Computed values

Within PBEsol (partly with r²SCAN force constants) + T-matrix and Boltzmann transport, Si on Zn's site in ZnInGaO4 in R3m (ordered model, charge +2, no free-carrier scattering, 1e20 defects/cm³) (remark: the same calculation in r2SCAN missed its lab check on dopants that give free carriers; the defect's scattering is probably a little low; the real, disordered material conducts heat much less well) is found to have an avg. phonon-defect relaxation rate 1/τ_def (f = 0.5 THz) of 0.077 ns⁻¹ and an avg. phonon-defect relaxation rate 1/τ_def (f = 1 THz) of 1.9 ns⁻¹.